{"formula": "Sc2PdLi", "sg": "Immm", "xc": "r²SCAN+D3(BJ)-ATM", "density of states within about 0.4 eV of the Fermi level [states/eV per atom]": 0.743}
{"formula": "ordered Sn0.25Si0.75", "sg": "Cm, no. 8", "xc": "PET-OMAD-S (machine-learned potential)", "highest zone-centre vibration of the computed cell [cm⁻¹]": 452.8}
{"formula": "ordered Cd0.5Mg0.5S0.75Se0.25", "sg": "R3m, no. 160", "xc": "evGW0@r²SCAN", "computed band gap [eV]": 3.1}
{"formula": "BeAl2Te3Se", "sg": "P1, no. 1", "case": "ε_[100] = -1.5%, uniaxial", "xc": "GGA-PBEsol", "static permittivity": 10}
{"formula": "TiMo7", "sg": "P4/mmm", "case": "-1% biaxial strain in the (001) plane", "xc": "r²SCAN", "volume [Å³ per atom]": 15}
{"formula": "Fe4Al3", "sg": "I4/mmm, no. 139", "case": "+4.5% [001] uniaxial strain, lateral dimensions fixed", "xc": "HSE06", "computed band gap [eV]": 0.0}
{"formula": "Ag2CaSnS4", "sg": "I-42m", "xc": "SevenNet-0+D3(BJ) (machine-learned potential)", "remark": "doubtful: it relaxed to a cell whose proportions differ from the given one's by over 8%", "energy of formation [eV per atom]": -0.7}
{"formula": "SrNiSnN", "sg": "P4/nmm", "xc": "r²SCAN+rVV10", "volume [Å³ per atom]": 18}